Computed values

[ωB97M-V//ωB97X-D3(BJ)] gas-phase DEA reaction MgH(NiPr2) + e⁻ → Mg(NiPr2)⁻ + H (remark: not checked against measurements): thermochemical threshold energy at 0 K = 2.09 eV
[ωB97M-V/SMD//B3LYP-D4] intermediate in the aqueous cleavage of the Si-C bond of SiF3-CH2CH2SiH3 (a cluster model of SiC or SiCO) by HF, 3 further explicit waters, etchant at 1 mol/L, associative path; at this point: adduct: Si-C Wiberg bond order (bond to the leaving group) = 0.75, intrinsic atomic orbital charge on the central Si = 1.96 e, intrinsic atomic orbital charge on the leaving C = -0.74 e